Compound  Symmetry  Method  Maximum local magnetic moment [μB]  Spontaneous magnetization [T]  Magnetic energy difference ΔE = E<sub>other</sub> − E<sub>FM</sub> (lowest-energy other order) [meV per magnetic atom]
triclinic Y<sub>2</sub>RuO<sub>7</sub>  P-1  r2SCAN+rVV10  0.41  0.00  -1